With MEAM (force field), we obtain for MnFe(110) surface (P4/mmm) (thickness t = 5.1 Å) a surface energy of 1.97 J/m².

Calculations on Li3Bi(0001) surface (P6_3/mmc) (thickness t = 17.0 Å) with PBE+D3(BJ) (remark: doubtful: it includes the strain energy of another functional's geometry) yield a surface energy of 0.59 J/m².

With MEAM (force field), we obtain for alpha-Zr(10-10) surface (P6_3/mmc) (thickness t = 8.3 Å) a surface energy of 2.89 J/m². When Zr (α (hcp), P63/mmc) is measured, the mean surface energy is 1.9 J/m².

Calculations on the (101) surface of NiIn2 (I4/mcm) (6.3 Å film) with SevenNet-l3i5 (machine-learned potential) yield a surface energy of 0.57 J/m².

Calculations on chalcopyrite-type ZnGeP2(110) surface (thickness t = 9.7 Å) with optB86b-vdW (remark: doubtful: it includes the strain energy of another functional's geometry) yield a surface energy of 0.95 J/m².

Calculations on the (010) surface of Pd3P (Pnma) (3.7 Å film) with DFT-LDA (remark: doubtful: it includes the strain energy of another functional's geometry) yield a surface energy of 1.92 J/m².

Calculations on Sc4InN5(100) surface (C2/m) (thickness t = 18.4 Å) with DFT-LDA (remark: doubtful: it includes the strain energy of another functional's geometry) yield a surface energy of 3.60 J/m².

Calculations on ScGaN2(11-20) surface (P3m1) (thickness t = 5.0 Å) with GGA-PBEsol yield a surface energy of 1.57 J/m².